{"compound": "C22H26N4O4", "space_group": "P-1", "method": "r²SCAN+rVV10", "elastic constant (C45) [GPa]": -5.4, "elastic constant (C46) [GPa]": -0.7, "elastic constant (C56) [GPa]": 2.1}
{"compound": "C8H12HgN2S2", "space_group": "C2/c, No. 15", "method": "r²SCAN+rVV10", "elastic constant (C46) [GPa]": 4.2}
{"compound": "calcium wolframate", "space_group": "I41/amd, No. 141", "method": "DFT (r2SCAN)", "elastic constant (C11) [GPa]": 155, "elastic constant (C12) [GPa]": 35.8, "elastic constant (C13) [GPa]": 47.7, "elastic constant (C33) [GPa]": 154, "elastic constant (C44) [GPa]": 24.2, "elastic constant (C66) [GPa]": 11.5}
{"compound": "C12H12CdCl2N2O2", "space_group": "P-1, No. 2", "method": "r²SCAN+rVV10", "elastic constant (C44) [GPa]": 29.4, "elastic constant (C55) [GPa]": 14.7, "elastic constant (C66) [GPa]": 9.3, "elastic constant (C14) [GPa]": 0.2, "elastic constant (C15) [GPa]": -1.7, "elastic constant (C16) [GPa]": -0.9}
{"compound": "C8H20Cu3N2O14P4", "space_group": "P-1, No. 2", "method": "r²SCAN+rVV10", "elastic constant (C11) [GPa]": 40.3, "elastic constant (C12) [GPa]": 23.0, "elastic constant (C13) [GPa]": 26.0, "elastic constant (C22) [GPa]": 119, "elastic constant (C23) [GPa]": 24.8, "elastic constant (C33) [GPa]": 49.8}
{"compound": "PaBaO3", "space_group": "Pm-3m, No. 221", "method": "DFT (r2SCAN)", "elastic constant (C11) [GPa]": 234, "elastic constant (C12) [GPa]": 70.3, "elastic constant (C44) [GPa]": 42.8}
{"compound": "SrNaP3O9", "space_group": "P-1, No. 2", "method": "DFT (r2SCAN)", "elastic constant (C11) [GPa]": 158, "elastic constant (C12) [GPa]": 28.0, "elastic constant (C13) [GPa]": 34.7, "elastic constant (C22) [GPa]": 92.6, "elastic constant (C23) [GPa]": 26.3, "elastic constant (C33) [GPa]": 73.1}
{"compound": "CeCoSi2", "space_group": "Cmcm", "method": "DFT (r2SCAN)", "elastic constant (C11) [GPa]": 181, "elastic constant (C12) [GPa]": 78.9, "elastic constant (C13) [GPa]": 52.6, "elastic constant (C22) [GPa]": 236, "elastic constant (C23) [GPa]": 88.8, "elastic constant (C33) [GPa]": 229}